First-principles data

r2SCAN gives an O atom (bonded to 1 In and 2 Ga; to 2 In and 2 Ga without the defect; 2.34 Å from the defect) at interstitial H (charge -1; as a hydroxyl; nearest metals Ga at 2.3 Å, Zn at 2.3 Å, In at 2.6 Å, Ga at 2.8 Å and Ga at 3.0 Å) in amorphous In-Ga-Zn-O (In:Ga:Zn = 1:2:1) (remark: such values missed their lab check; a learned potential made the glass; it may ionize in a larger cell; metals trap two of the electrons, and in HSE06 such forms are almost never as stable as charge +1) a C_Q (e²qQ/h) of ¹⁷O of 4.93 MHz and a η (EFG) of 0.18.
PBE0-D3(BJ)/SMD//B3LYP-D4 gives the Hf-O hydrolysis step in acidic wet etching of HfO2 (modeled by the Hf(OH)3-OHf(OH)3 cluster) with aqueous H3O⁺ (no further explicit waters, etchant at 1 mol/L, hydrolysis) (remark: this method missed its lab check; includes the metal's uptake of water; the metal may hold too few waters; with so few waters the separated reactants lie too high, so the etchant seems too reactive; forms with a further bridge, which can be much lower, were left out) a G(reactant complex) − G(separated reactants) at 25 °C of -91.7 kJ mol⁻¹, a ΔG(separated reactants → TS) at 25 °C for Hf–O rupture of -32.0 kJ mol⁻¹ and a Gibbs free energy of the product complex relative to the separated reactants at 25 °C of -39.7 kJ mol⁻¹.